According to DFT (LDA), a neutral N<sub>i</sub> center in AlN (space group I4/mmm, tetragonal) (under -2% of biaxial strain in the (001) plane, 32-atom cell) has a total magnetization of the cell of 1 Bohr magnetons and a maximum spin magnetic moment on a single atom of 0.321 Bohr magnetons.
According to DFT (r2SCAN), a neutral Ge vacancy (site 2 of 2) in Ge5SiN8 (space group I-4) (28-atom cell) has a total magnetization of the cell of 4 Bohr magnetons and a maximum spin magnetic moment on a single atom of 0.296 Bohr magnetons.
According to PBE+D3, a Ga<sub>Zn</sub> center in half-Heusler LiZnP (6.25% Ga) (remark: doubtful: the moment doesn't fit the electron count, so bands are partly filled on this k-mesh) has a total magnetization of the cell of 0.703 Bohr magnetons and a maximum spin magnetic moment on a single atom of 0.151 Bohr magnetons.
At the DFT (LDA) level, a Ta<sub>W</sub> center (site 3 of 3) in ordered W<sub>0.75</sub>Mo<sub>0.25</sub>O<sub>3</sub> (space group P4, tetragonal) (1 in 6) (remark: doubtful) shows a total magnetization of the cell of 0.485 Bohr magnetons and a maximum spin magnetic moment on a single atom of 0.034 Bohr magnetons.